Calculated properties

[r2SCAN+rVV10] Cs2ZnTe2 in #72: energy released on O2 uptake = 4.68 eV per molecule, first-step gravimetric O2 capacity = 2.7 %
[r2SCAN+rVV10] Sc2Se2S in C2/m (remark: the crystal is unstable): energy released on O2 uptake = 6.72 eV per molecule